First-principles data

gaseous PbOF2, name: difluorooxolead
functional: binary-encounter-Bethe (BEB) theory on Hartree-Fock orbitals with an ωB97M-V threshold
remark: not checked against measurements; too low, as an outer core shell is left out
Maxwellian-averaged ionization rate coefficient at an electron temperature of 2 eV: 5.4e-17 m³/s
Maxwellian-averaged ionization rate coefficient at an electron temperature of 3 eV: 5.9e-16 m³/s
Maxwellian-averaged ionization rate coefficient at an electron temperature of 5 eV: 5e-15 m³/s
Maxwellian-averaged ionization rate coefficient at an electron temperature of 10 eV: 3.3e-14 m³/s